Relaxed structures from a DFT study of SiH2I adsorbed on Ru/Si-terminated CsCl-type RuSi(110) precovered with 14.4 Si per nm²

They can include metastable forms and reference structures, such as a clean host or a free molecule. Learned potentials proposed many of the starting structures, and made any amorphous part.

A slab (H2IRu32Si47), relaxed in rev-vdW-DF2 with the first 32 atoms held:
82
Lattice="10.1525 0 0 -3.3842 9.5719 0 0 0 25" pbc="T T F"
Ru 0.846 1.196 6
Si 3.384 1.196 6
Ru 5.922 1.196 6
Si 8.46 1.196 6
Si 0 3.59 6
Ru 2.538 3.59 6
Si 5.076 3.59 6
Ru 7.614 3.59 6
Ru -0.846 5.982 6
Si 1.692 5.982 6
Ru 4.23 5.982 6
Si 6.768 5.982 6
Si -1.692 8.375 6
Ru 0.846 8.375 6
Si 3.384 8.375 6
Ru 5.922 8.375 6
Si 0 0 8.072
Ru 2.538 0 8.072
Si 5.076 0 8.072
Ru 7.614 0 8.072
Ru -0.846 2.393 8.072
Si 1.692 2.393 8.072
Ru 4.23 2.393 8.072
Si 6.768 2.393 8.072
Si -1.692 4.786 8.072
Ru 0.846 4.786 8.072
Si 3.384 4.786 8.072
Ru 5.922 4.786 8.072
Ru -2.538 7.179 8.072
Si 0 7.179 8.072
Ru 2.538 7.179 8.072
Si 5.076 7.179 8.072
Si 3.417 1.238 10.134
Ru 5.912 1.187 10.149
Ru 2.539 3.589 10.123
Si 5.102 3.623 10.137
Ru 7.608 3.578 10.127
Ru 4.223 5.983 10.141
Si 3.363 8.328 10.147
Si -1.674 8.407 10.141
Ru 0.835 8.37 10.117
Ru 5.936 8.37 10.121
Si 8.429 1.149 10.177
Ru 0.84 1.199 10.155
Si -0.021 3.543 10.167
Si 1.66 5.935 10.164
Ru -0.862 5.976 10.163
Si 6.786 6.008 10.168
Si 0.019 0.044 12.221
Ru 2.644 0.138 12.195
Ru 9.14 2.265 12.231
Si 1.7 2.371 12.195
Si 6.713 2.424 12.183
Ru 4.293 2.557 12.211
Ru 0.777 4.603 12.214
Si -1.654 4.728 12.183
Si 3.407 4.818 12.206
Ru 6.031 4.929 12.201
Ru 2.389 7.045 12.199
Si -0.041 7.227 12.156
Si 5.088 7.15 12.188
Ru -2.481 7.355 12.244
Ru 4.164 9.378 12.188
Si 1.738 9.523 12.176
Si 7.523 5.835 14.22
Si 4.146 1.087 14.268
Si 6.445 0.297 14.404
Si -0.339 5.012 14.443
Si 3.259 6.152 14.43
Si 1.004 6.941 14.421
Si -0.152 1.378 14.455
Si 7.768 2.248 14.473
Si 1.284 3.307 14.501
Si 3.86 3.635 14.461
Si 4.606 8.101 14.479
Si 7.118 8.356 14.514
Si -0.627 8.751 14.486
Si 6.225 4.041 15.056
Si 6.38 4.404 17.374
H 7.722 4.904 17.807
I 4.731 6.173 17.985
H 6.014 3.207 18.196

A slab (H2IRu32Si47), relaxed in rev-vdW-DF2 with the first 32 atoms held:
82
Lattice="10.1525 0 0 -3.3842 9.5719 0 0 0 25" pbc="T T F"
Ru 0.846 1.196 6
Si 3.384 1.196 6
Ru 5.922 1.196 6
Si 8.46 1.196 6
Si 0 3.59 6
Ru 2.538 3.59 6
Si 5.076 3.59 6
Ru 7.614 3.59 6
Ru -0.846 5.982 6
Si 1.692 5.982 6
Ru 4.23 5.982 6
Si 6.768 5.982 6
Si -1.692 8.375 6
Ru 0.846 8.375 6
Si 3.384 8.375 6
Ru 5.922 8.375 6
Si 0 0 8.072
Ru 2.538 0 8.072
Si 5.076 0 8.072
Ru 7.614 0 8.072
Ru -0.846 2.393 8.072
Si 1.692 2.393 8.072
Ru 4.23 2.393 8.072
Si 6.768 2.393 8.072
Si -1.692 4.786 8.072
Ru 0.846 4.786 8.072
Si 3.384 4.786 8.072
Ru 5.922 4.786 8.072
Ru -2.538 7.179 8.072
Si 0 7.179 8.072
Ru 2.538 7.179 8.072
Si 5.076 7.179 8.072
Ru 0.843 1.201 10.146
Si 3.413 1.236 10.122
Ru 5.913 1.197 10.147
Ru 2.537 3.597 10.132
Si 5.096 3.618 10.133
Ru 7.617 3.586 10.132
Ru 4.245 5.977 10.14
Si 6.8 6.017 10.143
Ru 0.831 8.378 10.113
Si 8.436 1.143 10.181
Si -0.026 3.54 10.171
Si 1.66 5.929 10.15
Ru -0.865 5.986 10.171
Si 3.357 8.323 10.154
Si -1.688 8.394 10.158
Ru 5.945 8.368 10.152
Si 6.723 2.426 12.141
Si -0.046 7.242 12.134
Si 0.037 0.043 12.239
Ru 2.627 0.156 12.192
Ru 9.14 2.24 12.237
Si 1.704 2.378 12.174
Ru 4.292 2.546 12.222
Ru 0.751 4.6 12.225
Si -1.672 4.732 12.195
Si 3.411 4.814 12.216
Ru 6.017 4.923 12.209
Ru 2.371 7.026 12.163
Si 5.074 7.146 12.181
Ru 4.133 9.374 12.199
Si 1.72 9.526 12.161
Ru -2.474 7.369 12.343
Si 3.974 0.947 14.247
Si 7.379 5.72 14.299
Si 6.286 0.134 14.426
Si 7.675 2.033 14.414
Si 6.009 3.794 14.449
Si 3.183 6.038 14.429
Si 0.943 6.81 14.356
Si -0.798 8.508 14.354
Si -0.243 1.235 14.513
Si 1.098 3.18 14.464
Si 3.621 3.433 14.506
Si -0.457 4.928 14.456
Si 4.493 8.002 14.464
Si 6.932 8.226 14.765
Si 7.239 7.832 17.057
H -1.828 6.842 17.341
H -2.616 9.094 17.809
I 5.123 6.906 18.01

A slab (H2IRu32Si47), relaxed in rev-vdW-DF2 with the first 32 atoms held:
82
Lattice="10.1525 0 0 -3.3842 9.5719 0 0 0 25" pbc="T T F"
Ru 0.846 1.196 6
Si 3.384 1.196 6
Ru 5.922 1.196 6
Si 8.46 1.196 6
Si 0 3.59 6
Ru 2.538 3.59 6
Si 5.076 3.59 6
Ru 7.614 3.59 6
Ru -0.846 5.982 6
Si 1.692 5.982 6
Ru 4.23 5.982 6
Si 6.768 5.982 6
Si -1.692 8.375 6
Ru 0.846 8.375 6
Si 3.384 8.375 6
Ru 5.922 8.375 6
Si 0 0 8.072
Ru 2.538 0 8.072
Si 5.076 0 8.072
Ru 7.614 0 8.072
Ru -0.846 2.393 8.072
Si 1.692 2.393 8.072
Ru 4.23 2.393 8.072
Si 6.768 2.393 8.072
Si -1.692 4.786 8.072
Ru 0.846 4.786 8.072
Si 3.384 4.786 8.072
Ru 5.922 4.786 8.072
Ru -2.538 7.179 8.072
Si 0 7.179 8.072
Ru 2.538 7.179 8.072
Si 5.076 7.179 8.072
Ru 0.842 1.196 10.148
Si -0.021 3.542 10.149
Ru 2.549 3.586 10.12
Si 5.095 3.622 10.138
Ru 7.608 3.581 10.119
Ru -0.856 5.972 10.149
Si 6.801 6.024 10.134
Si -1.667 8.41 10.139
Ru 0.836 8.367 10.129
Ru 5.928 8.374 10.12
Si 8.429 1.149 10.168
Si 3.401 1.221 10.172
Ru 5.905 1.191 10.159
Si 1.66 5.935 10.177
Ru 4.223 5.987 10.153
Si 3.363 8.329 10.162
Si 0.015 0.028 12.209
Ru 2.645 0.14 12.219
Ru 9.159 2.26 12.211
Si 1.709 2.365 12.189
Si 6.728 2.438 12.157
Ru 4.285 2.571 12.236
Ru 0.779 4.595 12.189
Si -1.648 4.739 12.177
Si 3.405 4.834 12.22
Ru 6.027 4.92 12.19
Ru 2.369 7.053 12.229
Si -0.055 7.204 12.182
Si 5.085 7.157 12.195
Ru -2.477 7.339 12.208
Ru 4.161 9.391 12.201
Si 1.731 9.516 12.178
Si 4.156 1.066 14.213
Si 7.53 5.874 14.271
Si 6.426 0.223 14.44
Si -0.136 1.367 14.437
Si 7.762 2.155 14.428
Si -0.323 5.095 14.406
Si 1.216 3.321 14.47
Si 3.738 3.575 14.509
Si 6.142 3.971 14.49
Si 3.226 6.165 14.456
Si 1.002 7.046 14.476
Si 4.659 8.09 14.494
Si -2.923 8.41 14.458
Si -0.547 8.843 15.011
Si -0.457 9.283 17.321
H 2.097 0.904 17.682
I 5.264 0.246 18.006
H -0.89 8.126 18.168

A slab (H2IRu32Si47), relaxed in rev-vdW-DF2 with the first 32 atoms held:
82
Lattice="10.1525 0 0 -3.3842 9.5719 0 0 0 25" pbc="T T F"
Ru 0.846 1.196 6
Si 3.384 1.196 6
Ru 5.922 1.196 6
Si 8.46 1.196 6
Si 0 3.59 6
Ru 2.538 3.59 6
Si 5.076 3.59 6
Ru 7.614 3.59 6
Ru -0.846 5.982 6
Si 1.692 5.982 6
Ru 4.23 5.982 6
Si 6.768 5.982 6
Si -1.692 8.375 6
Ru 0.846 8.375 6
Si 3.384 8.375 6
Ru 5.922 8.375 6
Si 0 0 8.072
Ru 2.538 0 8.072
Si 5.076 0 8.072
Ru 7.614 0 8.072
Ru -0.846 2.393 8.072
Si 1.692 2.393 8.072
Ru 4.23 2.393 8.072
Si 6.768 2.393 8.072
Si -1.692 4.786 8.072
Ru 0.846 4.786 8.072
Si 3.384 4.786 8.072
Ru 5.922 4.786 8.072
Ru -2.538 7.179 8.072
Si 0 7.179 8.072
Ru 2.538 7.179 8.072
Si 5.076 7.179 8.072
Si 3.365 1.183 10.133
Si 5.059 3.551 10.143
Ru 7.612 3.594 10.128
Ru 4.229 5.968 10.147
Si 6.743 5.953 10.135
Si -1.729 8.333 10.12
Ru 0.837 8.392 10.121
Si 3.42 8.413 10.146
Ru 5.911 8.375 10.142
Ru 0.853 1.185 10.155
Ru 5.919 1.213 10.163
Si 8.499 1.24 10.168
Si 0.037 3.628 10.175
Ru 2.545 3.572 10.16
Ru -0.853 5.989 10.154
Si 1.73 6.007 10.151
Si 5.082 0.01 12.106
Si 0.089 7.155 12.109
Si 0.016 0.033 12.184
Ru 7.749 0.153 12.239
Si 6.817 2.393 12.193
Ru -0.773 2.595 12.213
Ru 5.834 4.65 12.225
Si 3.42 4.764 12.183
Si 8.383 4.818 12.156
Ru 0.994 4.93 12.226
Si 5.049 7.149 12.168
Ru 7.488 7.078 12.238
Ru 2.623 7.373 12.197
Ru -0.971 9.395 12.228
Ru 4.084 2.209 12.312
Si 1.664 2.351 12.266
Si -1.246 7.873 14.16
Si 3.646 0.373 14.25
Si 5.487 3.04 14.363
Si -1.032 4.037 14.402
Si 2.398 5.007 14.446
Si 3.774 6.898 14.416
Si 6.222 7.25 14.434
Si 2.35 8.773 14.406
Si 9.19 0.229 14.48
Si 7.036 1.147 14.48
Si 0.426 2.158 14.479
Si 6.863 4.922 14.518
Si 0.276 5.979 14.46
Si 3.077 2.648 14.634
Si -1.68 8.313 16.461
H 1.208 0.12 16.745
H 7.566 7.309 17.098
I 0.467 8.052 17.72
